2H-YCuO2 (space group P63/mmc) by HSE06+D3(BJ)-ATM => calculated band-gap energy 4.0 eV; vs measured: YCuO2 (phase not stated): optical gap = 3.5 eV
SrCu2O2 (space group I41/amd), -0.8% biaxial strain in the (001) plane by PBE => calculated band-gap energy 1.8 eV; vs measured: SrCu2O2 (I41/amd): band gap = 3.2 eV (p-type)
SnGe2Si3N8 (space group #6), under biaxial strain of +1.2% in the (010) plane by HSE06@PBE => calculated band-gap energy 3.5 eV
CaCl2-type VO2 by LAK => calculated band-gap energy 0.0 eV; vs measured: VO2 (P21/c): band gap = 0.7 eV (300 K)